DFT results

Si(001) + 1 C + 1 O + 2 H (structure 456922); our DFT code (PBEsol); net change in energy since the start 0.14 eV
CAN-structured AlPO4 molecular sieve under 2 bar at 365 K, 10% CF4 in N2, emptied to 0.02 bar; VASP (rev-vdW-DF2); working capacity Δq 0.203 mmol/g
samarium nickel germanide SmNiGe in I41md, No. 109; r²SCAN (remark: 4f moments left out); net spin moment 0.00 μB per atom
4H polytype of SiC containing 10^19.6 Al atoms/cm³ and 10^17.2 Sn atoms/cm³ as dopants after growth at 1950 °C in a 10^−1 bar hydrogen ambient with anion share 0.5; VASP (PBEsol with hybrid band edges) (remark: hydrogen from H2 or its compound with the anion, whichever gives it the lower chemical potential); log₁₀ of the hole density in cm⁻³ 17.04; acceptor ionization energy 0.354 eV; supersaturation Δμ 0.253 eV
HfRu (B2) (Ru richness: 0.2); VASP (PBEsol); average surface energy 2.27 J m⁻²; percentage of exposed {100} facets 25.0 %; spread of the work function Φ 475 meV; mean surface stress ⟨f⟩ 2.58 N/m
tristrontium silicate in P4/ncc, No. 130; r²SCAN; ρ 4.72 g cm⁻³; signed distance to the hull of all other phases (positive above) 6 meV/atom; E_coh per atom 5.91 eV per atom
zinc titanium nitride (11-20) in P3m1, No. 156; HSE06, with the vacuum from r2SCAN+rVV10; E_vac − E_VBM (HSE06) 4.92 eV; electron affinity χ of the lowest-energy surface calculated with HSE06 2.73 eV
MoS2: monolayer MoS2 with 1 Ni and 3 O added, structure 705dd3; our DFT code (PBEsol); net change in energy since the start 0.34 eV